Ti6TaZr (No. 38) by DFT-HSE06 → density of electronic states g(E) within roughly 0.2 eV on either side of the Fermi level 0.612 states/eV per atom
YB6 (Pm-3m), -1% biaxial strain in the (110) plane by MVS → density of electronic states g(E) within roughly 0.2 eV on either side of the Fermi level 0.114 states/eV per atom
MoTaS2Se2, 2D form, +4% uniaxial strain along the shortest lattice vector by DFT-PBEsol → density of electronic states g(E) within roughly 0.2 eV on either side of the Fermi level 0.524 states/eV per atom, strain energy 15.72 meV/atom, uniaxial membrane stress (negative in compression) 3.831 N/m
HgCd2SeTe2 (No. 44) by AM05 → density of electronic states g(E) within roughly 0.2 eV on either side of the Fermi level 0.476 states/eV per atom
CdVO3 (I4/mcm) by DFT-r2SCAN → density of electronic states g(E) within roughly 0.2 eV on either side of the Fermi level 0.346 states/eV per atom, DOS spin polarization near E_F 99.99 %, largest local magnetic moment (spin contribution) 1.045 Bohr magnetons
Zr3GaN (Cmcm), +2% uniaxial strain along [001], other dimensions held by DFT-PBEsol → density of electronic states g(E) within roughly 0.2 eV on either side of the Fermi level 0.598 states/eV per atom, strain energy 5.493 meV/atom, σ_uniaxial (tensile > 0) 5.282 GPa
Hg4CoY5 (No. 123), under 0.5 GPa by DFT-PBEsol → density of electronic states g(E) within roughly 0.2 eV on either side of the Fermi level 0.886 states/eV per atom, DOS spin polarization near E_F -4.68 %, largest local magnetic moment (spin contribution) 0.935 Bohr magnetons
CrZr3Se6 (No. 148) by PBEsol+SOC → density of electronic states g(E) within roughly 0.2 eV on either side of the Fermi level 0.476 states/eV per atom, largest local magnetic moment (spin contribution) 3.391 Bohr magnetons, maximum absolute m_orb over all atomic sites 0.005 Bohr magnetons
Pd2Co (No. 139) by WC → density of electronic states g(E) within roughly 0.2 eV on either side of the Fermi level 0.996 states/eV per atom, Fermi-surface average of v_F 3.690 10⁵ m/s, DOS spin polarization near E_F -67.33 %, largest local magnetic moment (spin contribution) 2.062 Bohr magnetons
Al4Nb2Lu (No. 139) by DFT-HSE06 → density of electronic states g(E) within roughly 0.2 eV on either side of the Fermi level 0.336 states/eV per atom
IrScSi3 (No. 107), at the lattice parameters of YIrSi3 by DFT-PBEsol → density of electronic states g(E) within roughly 0.2 eV on either side of the Fermi level 0.327 states/eV per atom
InAu2Zr3 (No. 123), under uniaxial strain of +2% in the [001] direction, other dimensions fixed by DFT (LDA) → density of electronic states g(E) within roughly 0.2 eV on either side of the Fermi level 0.844 states/eV per atom, σ_uniaxial (tensile > 0) 3.749 GPa
Ta2W3Ti2 (R-3m) by DFT-HSE06 → density of electronic states g(E) within roughly 0.2 eV on either side of the Fermi level 0.909 states/eV per atom
NbW2S2Se2Te2 (No. 156) by rev-vdW-DF2 → density of electronic states g(E) within roughly 0.2 eV on either side of the Fermi level 0.498 states/eV per atom
ordered CoAl0.75Ga0.25 (No. 123), under 10 GPa by MS-B86bl → density of electronic states g(E) within roughly 0.2 eV on either side of the Fermi level 0.402 states/eV per atom
Al4N2AsSb (P-4m2), on the lattice of Ga4N2AsSb by DFT (LDA) → density of electronic states g(E) within roughly 0.2 eV on either side of the Fermi level 0.232 states/eV per atom
In5MnLa (No. 123), +1% biaxial strain parallel to (100) by DFT-PBEsol → density of electronic states g(E) within roughly 0.2 eV on either side of the Fermi level 0.628 states/eV per atom, DOS spin polarization near E_F -28.51 %, largest local magnetic moment (spin contribution) 2.883 Bohr magnetons, strain energy 1.508 meV/atom, average in-plane stress (tensile positive) 1.270 GPa
1T-Nb2CS2 (No. 164), +1.5% shear deformation between [1-100] and [0001] by mBEEF → density of electronic states g(E) within roughly 0.2 eV on either side of the Fermi level 0.292 states/eV per atom
Hf3B2N (No. 164), -2.4% strain applied along the [0001] axis by r2SCAN+SOC → density of electronic states g(E) within roughly 0.2 eV on either side of the Fermi level 0.251 states/eV per atom
B2 GaCo (No. 221), under 20 GPa by DFT-r2SCAN → density of electronic states g(E) within roughly 0.2 eV on either side of the Fermi level 0.534 states/eV per atom, Fermi-surface average of v_F 2.928 10⁵ m/s
Bi3Ga3Au4 (No. 156), +1% biaxial strain parallel to (0001) by r2SCAN+SOC → density of electronic states g(E) within roughly 0.2 eV on either side of the Fermi level 0.387 states/eV per atom
CuAsSe (No. 11) by DFT-PBEsol → density of electronic states g(E) within roughly 0.2 eV on either side of the Fermi level 0.523 states/eV per atom
Sn2Ag2Sr (No. 129) by DFT-r2SCAN (remark: doubtful) → density of electronic states g(E) within roughly 0.2 eV on either side of the Fermi level 0.475 states/eV per atom
SbBS (No. 166), at the lattice parameters of SbBSe by r2SCAN+rVV10 → density of electronic states g(E) within roughly 0.2 eV on either side of the Fermi level 0.131 states/eV per atom
Pt5Dy2Si2 (No. 123) by WC (remark: doubtful) → density of electronic states g(E) within roughly 0.2 eV on either side of the Fermi level 4.193 states/eV per atom
WNb7 (No. 139) by HSEsol → density of electronic states g(E) within roughly 0.2 eV on either side of the Fermi level 0.978 states/eV per atom
ScPtCuAl (F-43m) by HLE17 → density of electronic states g(E) within roughly 0.2 eV on either side of the Fermi level 0.589 states/eV per atom, Fermi-surface average of v_F 4.729 10⁵ m/s
PdPtCo2 (No. 123), +0.5% strain applied along the [001] axis by DFT (LDA) → density of electronic states g(E) within roughly 0.2 eV on either side of the Fermi level 1.153 states/eV per atom, DOS spin polarization near E_F -66.08 %, largest local magnetic moment (spin contribution) 1.849 Bohr magnetons, magnetocrystalline anisotropy energy (MAE, easy axis positive) 0.478 meV/atom, K_u 6.129 MJ/m³, element-resolved orbital moment for the most magnetic element 0.099 Bohr magnetons
ordered Sn0.25Ge0.75S (No. 47), under 1 GPa by r2SCAN+rVV10 → density of electronic states g(E) within roughly 0.2 eV on either side of the Fermi level 0.025 states/eV per atom
SiAl2C (No. 166) by vdW-DF3-opt2 → density of electronic states g(E) within roughly 0.2 eV on either side of the Fermi level 0.184 states/eV per atom, Fermi-surface average of v_F 10.74 10⁵ m/s
Bi4In2CuAu (No. 156) by N12 → density of electronic states g(E) within roughly 0.2 eV on either side of the Fermi level 0.496 states/eV per atom
cubic perovskite BaNbO3 (Pm-3m), +2% biaxial strain in the (110) plane by DFT-PBEsol → density of electronic states g(E) within roughly 0.2 eV on either side of the Fermi level 0.252 states/eV per atom, strain energy 9.833 meV/atom, average in-plane stress (tensile positive) 6.021 GPa